Calculated properties

formula; space group; theory; calculated E_gap [eV]
ordered HfRu₂Sn₀.₂₅Ge₀.₇₅; Pm-3m; r2SCAN-L; 0.0
ordered CaHf₀.₅Ti₀.₅O₃; I4/m; DD-RSH-CAM; 5.7